formula; space group; case; theory; result
monoclinic NbLaO4; P2/c; V_{La}^{0}, pure-element reservoirs, 24-atom supercell; DFT-PBEsol; defect formation enthalpy ΔHf 14.2 eV
monoclinic Sn4Ag2Ni3Pd3; P2/m; V_{Ag}^{0} (site 2 of 2), 24-site supercell; DFT (r2SCAN); "average outward displacement of the defect's nearest neighbors -0.038 Å; maximum atomic displacement in the host lattice 0.135 Å"